With SevenNet-l3i5+D3(BJ) (machine-learned potential), we obtain for a carbon-on-nitrogen substitution (C$_\text{N}$) (next to 1 Ge and 3 Zn) in zinc germanium nitride (ZnGeN$_2$) (P3m1) (1/18 substitution) an energy of substitution of 3.4 eV.
Calculations on the (010) surface of Co1 Fe1 (Cmmm) (4.0 Å thick layer) with DFT (PBEsol) yield a magnetic moment of 2.3 μB/atom.
Calculations on a sheet of S1 Te1 W1 (R3m) (4-layer) with DFT-LDA (remark: doubtful) yield a workfunction of 6.0 eV.
With revPBE, we obtain for the (001) surface of Ni (Fm-3m) (6.9 Å film) a workfunction of 4.8 eV. In the lab, it shows a work function of 5.22 eV ((001) face).